Calculated properties

PBEsol run on PdCo2NiGe2 (space group P3m1), (11-20) surface, 6.0 Å film finished: average nearest-neighbour interatomic distance = 2.393 Å, slab thickness between the outermost nuclei = 4.175 Å, shortest interatomic distance = 2.323 Å
HSEsol run on BaCu2Al (space group R-3m), (10-10) surface, 6.2 Å film (remark: doubtful: it includes the strain energy of another functional's geometry) finished: specific surface energy = 1.1 J m⁻²
PET-OMAD-S (machine-learned potential) run on MgZr2In (space group I4/mmm, tetragonal), neutral nitrogen in an interstitial position (N_i), 32-atom cell, from the pure elements finished: energy of formation = -2.9 eV
PBEsol run on MgTiNi(100) (space group P4/nmm, tetragonal), 6.0 Å film finished: average DOS within approximately ±0.2 eV of the Fermi level = 0.761 states/eV per atom